Computed values

CrPSe4 (C2/m) by r2SCAN+rVV10 => in-plane m$_e$* 0.49 mₑ, electron DOS mass m$_{de}$ 0.74 mₑ, effective density of states for electrons at room temperature 1.6e+19 per cm³, energy distance to the next-lowest conduction band with the same spin orientation 0.12 eV, effective mass of a hole (m*$_h$) 1.2 mₑ, hole mass m$_h$ along the layers 0.82 mₑ
Fe3SnGe2 (P6/mmm) by r2SCAN => EFG V$_{zz}$ (Fe) -2.87 ×10²¹ V/m², electric field gradient asymmetry η at the iron nucleus 0.54, EFG V$_{zz}$ (Sn) 47.6 ×10²¹ V/m², electric field gradient asymmetry η at the tin nucleus 0.00, EFG V$_{zz}$ (Ge) -15.2 ×10²¹ V/m², electric field gradient asymmetry η at the germanium nucleus 0.00
Pd$_2$BaGe$_2$ (No. 129) by r2SCAN => volume-normalised absorption cross-section of a small spherical particle in water over 400–700 nm 34 μm²/μm³, volume-normalised absorption cross-section of a small spherical particle in water over 700–1350 nm 4.7 μm²/μm³
IrNaAs (No. 129) by r2SCAN => real part of the dielectric constant at a wavelength of 633 nm 8.6, imaginary part of the dielectric constant at a wavelength of 633 nm 8.4
Ru$_2$WMg (No. 225) by r2SCAN => volume-normalised absorption cross-section of a small spherical particle in water over 400–700 nm 5.3 μm²/μm³, volume-normalised absorption cross-section of a small spherical particle in water over 700–1350 nm 2.2 μm²/μm³
NaRuH2Cl8 (C2/m) by r2SCAN+rVV10 => highest spin moment in any atom-centred sphere 1.77 μB
Y3Pt8Ag (R3m) by r2SCAN => absorptive part of the interband relative permittivity at 0.5 eV 71, absorptive part of the interband relative permittivity at 0.75 eV 53, absorptive part of the interband relative permittivity at 1 eV 39, absorptive part of the interband relative permittivity at 1.25 eV 28, absorptive part of the interband relative permittivity at 1.5 eV 20, absorptive part of the interband relative permittivity at 2 eV 23
Ni$_2$Y$_2$SiC (No. 71) by r2SCAN => worst-axis resistivity scaling figure of merit ρ$_0$ × λ 42.0 ×10⁻¹⁶ Ω m²
Sr2ScAlO5 (Ima2) by r2SCAN => shear elastic modulus 69.7 GPa, modulus of elasticity 176 GPa, Poisson's coefficient ν 0.26, ρ$_{calc}$ 4.39 g cm⁻³, K 120 GPa, A$_U$ 0.14
Ga$_3$ZnAg$_4$ (No. 71) by r2SCAN => absorptive part of the interband relative permittivity at 3 eV 7.4, absorptive part of the interband relative permittivity at 5 eV 3.0
Mo$_2$HoSbO$_9$ (No. 15) by r2SCAN => shortest Mo–O distance 1.73 Å, shortest Sb–O distance 1.99 Å, shortest Ho–O distance 2.29 Å
Pd$_2$Ca$_2$Si (No. 15) by r2SCAN => E$_f$ -0.8 eV atom⁻¹
ZnRh$_2$Cr (No. 123) by r2SCAN => shortest Cr–Rh distance 2.59 Å, shortest Rh–Zn distance 2.60 Å
PdVTi (No. 129) by r2SCAN => average Bader volume per Ti atom 10.6 Å³, average Bader volume per V atom 15.2 Å³, average Bader volume per Pd atom 19.1 Å³
PbBi2O6 (P42/mnm) by r2SCAN => volume-normalised absorption cross-section of a small spherical particle in water over 400–700 nm 9.9 μm²/μm³, volume-normalised absorption cross-section of a small spherical particle in water over 700–1350 nm 14 μm²/μm³
monoclinic Ni₂DyB₂ (C2/c) by r2SCAN => bulk modulus B$_0$ 175 GPa
HfCrCuS$_4$ (No. 74) by r2SCAN => ⟨q$_{Bader}$⟩(Cu) 0.61 e, ⟨q$_{Bader}$⟩(Cr) 1.40 e, ⟨q$_{Bader}$⟩(Hf) 2.24 e, ⟨q$_{Bader}$⟩(S) -1.06 e
Sc2Rh6C (Fm-3m) by r2SCAN => real part of the dielectric constant at a wavelength of 633 nm 6.8, imaginary part of the dielectric constant at a wavelength of 633 nm 21
PdLa$_2$O$_4$ (No. 130) by r2SCAN => E$_f$ -2.8 eV atom⁻¹
GaAu$_7$Ge$_2$ (No. 65) by r2SCAN => E$_f$ 0.0 eV atom⁻¹
SnGa$_4$In$_3$Ba$_2$ (No. 115) by r2SCAN => bare plasma frequency ω$_{pl}$ 4.89 eV, root mean square (RMS) electron velocity on the Fermi surface 9.61 ×10⁵ m/s, resistivity–mean free path product (ρλ) 20.9 ×10⁻¹⁶ Ω m², ħω_p,min 2.05 eV, Drude plasma energy (maximum over directions) 5.81 eV, resistivity scaling figure of merit ρλ for the best axis 15.2 ×10⁻¹⁶ Ω m²
AlZrRu$_2$ (No. 225) by r2SCAN => shortest Ru–Al distance 2.71 Å, shortest Ru–Zr distance 2.71 Å
AlIn$_2$Mg$_9$ (No. 123) by r2SCAN => bare plasma frequency ω$_{pl}$ 7.44 eV, root mean square (RMS) electron velocity on the Fermi surface 11.0 ×10⁵ m/s, resistivity–mean free path product (ρλ) 10.1 ×10⁻¹⁶ Ω m², ħω_p,min 7.10 eV, Drude plasma energy (maximum over directions) 7.61 eV, resistivity scaling figure of merit ρλ for the best axis 9.74 ×10⁻¹⁶ Ω m²
ReAgCl$_6$ (No. 12) by r2SCAN+rVV10 => [101] hole mass 0.95 mₑ, hole effective mass along the b axis 5.4 mₑ, hole mass m$_h$ at 3 degrees from [10$\bar{1}$] 13 mₑ
SnCaSr (No. 129) by r2SCAN => average Bader volume per Sr atom 25.3 Å³, average Bader volume per Ca atom 16.7 Å³, average Bader volume per Sn atom 66.4 Å³
Ag$_3$Sb$_3$O$_{14}$P$_2$ (No. 14) by r2SCAN => energy separation between the two highest valence bands 0.00 eV
BaKAsS$_3$ (No. 14) by r2SCAN+rVV10 => As 4p orbital occupancy per atom 2.9, S 3p orbital occupancy per atom 4.9, occupied S 3p band centre relative to the VBM -1.93 eV
Rh$_2$YGe$_2$ (No. 129) by r2SCAN => shear elastic modulus 45.7 GPa, modulus of elasticity 125 GPa, Poisson's coefficient ν 0.36, ρ$_{calc}$ 8.34 g cm⁻³, K 153 GPa, A$_U$ 0.06
CoReB (No. 62) by r2SCAN => bare plasma frequency ω$_{pl}$ 2.92 eV, root mean square (RMS) electron velocity on the Fermi surface 2.28 ×10⁵ m/s, resistivity–mean free path product (ρλ) 13.9 ×10⁻¹⁶ Ω m², ħω_p,min 2.15 eV, Drude plasma energy (maximum over directions) 3.80 eV, resistivity scaling figure of merit ρλ for the best axis 8.71 ×10⁻¹⁶ Ω m²
SnRh$_4$Zr$_3$ (No. 6) by r2SCAN => volume 18 Å^3/atom
SnBaSiSe$_4$ (No. 11) by r2SCAN+rVV10 => effective electron mass at 11° to the a direction 0.22 mₑ, electron effective mass along the b axis 0.72 mₑ, electron effective mass at 11° from the normal to the ab plane 1.6 mₑ
Ni$_{12}$Cr$_3$V (No. 123) by r2SCAN => local magnetic moment on V 0.24 μB